Calculated properties

When the (001) surface of Ca3Ir3Zn (Cmcm) (ending in half a plane of Zn over Ir) is calculated with r2SCAN, the vertical relaxation of surface zinc (negative towards the centre of the slab) is -0.17 Å.
When the F–Ge complex (F_{O}–Ge_{Al}) in alpha-Al2O3 is calculated with HSE06 (remark: some electrons of F_O–Ge_Al(-3) may be the host's own), the total spin moment for q = -3 is 1 μ_B.
When the (110) surface of In4AsP3 (P-43m) (ending in In2P2 over In2AsP, from the bulk band edges) is calculated with r2SCAN+rVV10, the electron affinity (EA) is 4.5 eV.
We ran r2SCAN on the (110) surface of ThTi2O6 (C2/c) (ending in O over O and ThTiO) and found that its vertical relaxation of surface oxygen (negative towards the centre of the slab) is 0.02 Å.
We ran r2SCAN+rVV10 with HSE06 band edges on a Mg vacancy defect (Vac_{Mg}) in MgGa2Se2S2 (R-3m) and found that its no. of unpaired electrons for defect charge +2 is 0.00, its no. of unpaired electrons for defect charge 0 is 0.00, its no. of unpaired electrons for defect charge -1 is 1 and its no. of unpaired electrons for defect charge -2 is 0.00.
We ran r2SCAN on the (001) surface of CrP (Pnma) (ending in P over Cr) and found that its scalar surface stress ½ Tr f (positive if tensile) is -0.5 N/m.
We ran r2SCAN+rVV10 on a neutral Bi vacancy defect (Vac_{Bi}) in telluronevskite (Bi3TeSe2) (site 2d at 1/3 2/3 0.29, Bi-rich) and found that its formation energy is 1.1 eV.
We ran HSE06 on the N–P complex (N_{C}–P_{Si}) in zinc blende SiC and found that its metastable (+2/+1) double donor level above the valence band is 2.09 eV, its metastable (+2/+1) double donor level below the conduction band is 0.14 eV, its metastable (+1/0) donor level above the valence band is 1.86 eV and its metastable (+1/0) donor level below the conduction band is 0.37 eV.